Computed values

r2SCAN gives VHf2SeS5 (Cm, #8) (remark: doubtful: the gap is so narrow that the bands may be crossed or inverted) a computed band gap of 0.1 eV.
r2SCAN predicts that a LaPSe(010) slab (Pnma, #62) (11.6 Å film) has a computed band gap of 0.0 eV.
HSE06 gives a TiIr5(010) slab (Cmmm, #65) (11.6 Å film) a computed band gap of 0.0 eV.
HISS predicts that a K2MgH3F(001) slab (Immm, #71) (13.3 Å film) has a computed band gap of 4.1 eV.